DFT results

C$_{3}$Si$_{5}$ [R3m, No. 160], (11-20) facet, 7.9 Å thick film by DFT (r2SCAN) => electronic density of states near the Fermi level (within about 0.2 eV) 0.262 states/eV per atom
Ga$_{5}$In$_{3}$Se$_{8}$ [Cm, No. 8], free-standing 2D crystal, 2 ML by PBE+D3(BJ) => average distance from each atom to its closest neighbor 2.514 Å, thickness t measured between outermost atomic centres 13.46 Å, avg. interlayer spacing 8.117 Å
CdZnTe2 [P3m1], (11-20) surface, 11.0 Å film by DFT (LDA) (remark: doubtful: it includes the strain energy of another functional's geometry) => surface energy σ 0.34 J m⁻²
Fe$_{9}$Th$_{2}$Gd [R3m, No. 160] by PET-OMat-S (machine-learned potential) => G$_{H}$ 31.57 GPa, E$_{VRH}$ 84.98 GPa, ω$_{max}$(Γ) of the simulation cell 248.3 cm-1, energy of mixing ΔE$_{mix}$ (reference states: ThFe$_{3}$ and GdFe$_{3}$, both in space group R-3m) -15.32 meV/atom, isotropic Poisson ratio (VRH) 0.346, polycrystalline longitudinal sound velocity 3.664 km s⁻¹
Si2N2O [Cmc21] by WC => electron band mass 0.47 m_0
Bi$_{2}$Ag$_{2}$SeS$_{3}$ [R-3m, No. 166] by DFT (PBEsol) => formation energy -0.26 eV/atom
GaSn7Ge8 [Cm], close pair by PW91 (remark: doubtful) => electronic density of states near the Fermi level (within about 0.4 eV) 0.189 states/eV per atom
Pd$_{2}$LaGe$_{2}$ [I4/mmm, No. 139], (100) facet, 6.5 Å thick film by DFT (PBEsol) => workfunction 3.98 eV
NiAs-type zirconium monotelluride by DFT (LDA) (remark: doubtful: it includes the strain energy of another functional's geometry) => formation energy -0.93 eV/atom
K$_{5}$Cl$_{4}$Br [R-3m, No. 166], (11-20) facet, 6.8 Å thick film by DFT (PBE) => calculated minimum direct energy gap 3.813 eV
KCsHI [P4mm, No. 99] by DFT (LDA) => a-axis length 4.538 Å, c 7.541 Å
stannic sulfide [I4$_{1}$/amd, No. 141], $\mathrm{In_{Sn}}$ center, 1-in-8 replacement by LDA (VWN) => calculated widest band gap in the vicinity of the Fermi level 0.891 eV, calculated occupied-unoccupied gap 0.000 eV [expt.: SnS2 (P-3m1): band gap 2.21 eV (single crystal, grown by chemical vapor transport)]